Calculated properties

Q: What does transition-state theory on r2SCAN+rVV10 give for the reaction benzaldehyde → C7H6O(CH3)* (in which the surface's Si-C bond parts, with what it took from the surface in brackets) on methylated amorphous SiO2 (a model of SiOCH), with 2.8 Si-CH3 and 1.4 OH per nm² (1.45 nm² cell, gas at 10 Pa) (remark: this method missed its lab check on sticking probabilities; a lower, reacted state exists; one patch of a glass that a learned potential made; the slab may have a lower form; with estimated vibrations)?
A: The lg(r_net / s⁻¹) per site, competing pathways excluded, T = 150 °C is -27.0, the lg(r_net / s⁻¹) per site, competing pathways excluded, T = 250 °C is -22.1, the lg(r_net / s⁻¹) per site, competing pathways excluded, T = 350 °C is -18.7 and the lg(r_net / s⁻¹) per site, competing pathways excluded, T = 450 °C is -16.3.

Task: estimate the transition-state theory on HSE06-D3(BJ)//r2SCAN+rVV10 result for the reaction [C5H7O2]* + Ru(EtCp)2 → EtCp* + [C5H7O2]Ru(EtCp) (Ru(EtCp)2 = bis(ethylcyclopentadienyl)ruthenium) at a full inhibitor layer of acetylacetone (enol) (bound by Hacac + NH2* → C5H7O2* + NH3; 3.4 per nm²), less one molecule per cell, on amorphous Si3N4, surface groups: 4.3 NH2/nm² + 4.3 NH/nm² (1.16 nm² cell, gas at 10 Pa) (remark: not checked against measurements; from a constrained structure, not a true saddle; its edge-sharing tetrahedra may be unusually reactive; one patch of a glass that a learned potential made; the final products' energy is unknown; the slab has a lower form; with estimated vibrations).
Answer: lg(r_net / s⁻¹) per site, competing pathways excluded, T = 150 °C -74.6, lg(r_net / s⁻¹) per site, competing pathways excluded, T = 250 °C -60.6 and lg(r_net / s⁻¹) per site, competing pathways excluded, T = 350 °C -51.1